CaY<sub>2</sub>Pt (Cmcm)
functional: DFT-r2SCAN
d<sub>NN</sub>(Y–Pt): 2.89 angstrom
d<sub>NN</sub>(Ca–Pt): 3.12 angstrom

CsCo<sub>2</sub>PaO<sub>6</sub> (Cmcm)
functional: r²SCAN+U
d<sub>NN</sub>(Co–O): 1.77 angstrom
d<sub>NN</sub>(Pa–O): 2.17 angstrom
d<sub>NN</sub>(Cs–O): 2.93 angstrom